Calculated properties

According to rev-vdW-DF2, HCl* → Cl* + H* bond scission on Si-terminated Mo$_3$Si (110) pre-covered with 8.9 Cl nm⁻² (surface cell area 1.35 nm²) (remark: the layer rearranges into a higher form than its reference, and a lower one may exist) has a breaking Cl-H bond distance at the TS of 1.50 angstrom, a modulus of the imaginary harmonic frequency of the transition structure on a rigid slab of 584 cm-1, a Q$_{ads}$^TS (Bader, net) of -0.26 e and a zero-point vibrational energy correction to the forward reaction barrier of -0.08 eV.